DFT results

| Compound | Method | Remark | Result |
|---|---|---|---|
| Pt3Ge(112) deposited on CoSi(110) | r2SCAN+rVV10 | - | work of separation 3.59 J/m²; shortest distance across 2.30 Å; contact potential 0.08 eV |
| P6/mmm YSi2(11-20) on R-3m CuGaO2(01-12) | r2SCAN+rVV10 | this method failed a lab check: work of separation | work of separation 0.86 J/m² |